| Compound | Case | Theory | Remark | Result |
|---|---|---|---|---|
| the Σ17 (410)[001] symmetric tilt grain boundary in fcc Cu | pulled along its normal at 0 K with the lateral lattice held, 54-site bicrystal 3.6 Å across at its narrowest with boundaries 12 Å apart, 450 eV cutoff, strain counted from the clean bicrystal's length, tension positive | RPBE | - | normal stress (at 13.5% strain) 10.8 GPa |
| fluorinated wurtzite ZnO(10-10) slab, 11.9 F per nm² | surface O atom (bonded to 4 Zn; 1.6 Å below the adsorbate-free surface's top heavy atom) beside intact adsorbed EtSH, adsorbate coverage of 0.75 per nm² | r2SCAN on r2SCAN+rVV10 geometries | the surface is metastable, as it has a lower form; a bond of the surface opens | Bader charge of O (ground state) -1.23 e; Bader charge of O (with the core hole, counting its charge) -0.78 e |
| excess helium atom in a-MoN | in one cell, at the most stable site, with nearby atoms Mo 2.22, N 2.38, N 2.44, N 2.46, N 2.48, Mo 2.56 Å away | r2SCAN | a learned potential made the glass | vibrational frequency of He in the fixed host (lowest of three modes) 259 cm⁻¹; vibrational frequency of He in the fixed host (middle of three modes) 349 cm⁻¹; vibrational frequency of He in the fixed host (highest of three modes) 527 cm⁻¹ |
| GaN | F_N-Fe_Ga, charge +2, spin 5/2, about Cs symmetry, nucleus: Ga with 4 N at 1.94 to 1.95 Å, 3.23 Å from the atom with the most spin | HSE06 | - | quadrupole coupling eQVzz/h of ⁶⁹Ga -6.54 MHz; field-gradient asymmetry η 0.12; net spin on the atom (in its Voronoi cell) 0.013 electrons; net s spin on the atom (in its PAW sphere) 0.002 electrons; net p spin on the atom (in its PAW sphere) 0.008 electrons; net d spin on the atom (in its PAW sphere) 0.005 electrons |
| V_O+H complex in a-InLaO with In:La = 5:1 | - | r2SCAN | a learned potential made the glass; not checked against measurements | standard deviation over sites of the reaction energy per H of filling the vacancy from H2 gas (charge 0 when empty and +1 when filled, Fermi level at the conduction band minimum) 0.32 eV; standard deviation over sites of the reaction energy per H of filling the vacancy from H2 gas (charge +2 when empty and +1 when filled, Fermi level at the conduction band minimum) 0.16 eV |
| diffusion of the pair of substitutional Sn and a vacancy on Si sites along the (011) twin boundary in C54 TiSi2 | a < b < c | r2SCAN | not checked against measurements | segregation energy from the same defect in bulk TiSi2 (negative if bound) -0.98 eV |
| amorphous-phase GeO2 | reaction Ge-O + HCl → Ge-Cl + H-O of one molecule with one Ge-O bond, representative scissile bond of 1.74 Å, attacked Ge center 4-fold coordinated by O, departing O 2-fold by Ge with a bond angle of 126° | rev-vdW-DF2 on r2SCAN+rVV10 geometries | not checked against measurements; a learned potential made the glass | energy of the molecule beside the bond before it reacts (relative to the free gas and the empty glass) -0.07 eV |
| cubic diamond (C) | Al_C-O_C, charge 0, spin 1/2, about Cs symmetry, nucleus: O with 2 C at 1.45 Å and 1 Al at 1.71 Å, part of the defect, 2.09 Å from the atom with the most spin | r2SCAN on HSE06 geometries | in a test radical the isotropic part was over 25% off the all-electron value | isotropic ¹⁷O hyperfine coupling a -184 MHz; axial ¹⁷O hyperfine coupling b (A∥ = a + 2b) -12.7 MHz |